Calculated properties

With DFT-PBEsol, we obtain for CrCo2Ir2ZnGa2 (space group P4mm) a density of states within about 0.2 eV of the Fermi energy of 0.637 states/eV per atom, a DOS spin polarization near EF of 58.14 % and a maximum site-projected spin moment of 1.913 Bohr magnetons.

Calculations on Sn2Si7C (space group R3m) with TASK yield a density of states within about 0.2 eV of the Fermi energy of 0.060 states/eV per atom.

Calculations on FeCo3Si2 (space group C2/m) with DFT (LDA) yield a density of states within about 0.2 eV of the Fermi energy of 1.055 states/eV per atom, a DOS spin polarization near EF of -46.88 % and a maximum site-projected spin moment of 2.199 Bohr magnetons.

With r2SCAN+SOC, we obtain for La4Ru4AlGa (space group C2) (+1.2% isotropic strain within the (100) plane) a density of states within about 0.2 eV of the Fermi energy of 0.440 states/eV per atom.

Calculations on Sr2CdAg4Ga3 (space group P-4m2) with vdW-DF2 yield a density of states within about 0.2 eV of the Fermi energy of 0.529 states/eV per atom.

Calculations on Sr2RuPd3Ga4 (space group P-4m2) with DFT (LDA) yield a density of states within about 0.2 eV of the Fermi energy of 0.453 states/eV per atom.

Calculations on VMn2Si (space group P4/mmm) (+3% isotropic strain within the (001) plane) with PBEsol+SOC yield a density of states within about 0.2 eV of the Fermi energy of 0.753 states/eV per atom, a maximum site-projected spin moment of 0.600 Bohr magnetons and a maximum absolute local orbital moment of 0.011 Bohr magnetons.

Calculations on CrMn2Co (space group Fm-3m) (+2.4% biaxial strain in the (110) plane, other dimensions held) with DFT (r2SCAN) yield a density of states within about 0.2 eV of the Fermi energy of 1.145 states/eV per atom, a mean Fermi velocity ⟨vF⟩ of 1.828 10⁵ m/s, a DOS spin polarization near EF of 59.27 %, a maximum site-projected spin moment of 3.422 Bohr magnetons, an orbital moment m_orb of the most strongly magnetic element of 0.011 Bohr magnetons and a strain energy of 2.438 meV/atom.

Calculations on V4HfSiN2 (space group P-6m2) with DFT (r2SCAN) yield a density of states within about 0.2 eV of the Fermi energy of 0.763 states/eV per atom.

Calculations on WO2 (space group C2/c) with rev-vdW-DF2 yield a density of states within about 0.2 eV of the Fermi energy of 0.360 states/eV per atom.

Calculations on Mg6GaAl (space group P4/mmm) with DFT (r2SCAN) yield a density of states within about 0.2 eV of the Fermi energy of 0.369 states/eV per atom.

With mBEEF, we obtain for Ca4Zn2Al (space group R-3m) a density of states within about 0.2 eV of the Fermi energy of 0.700 states/eV per atom.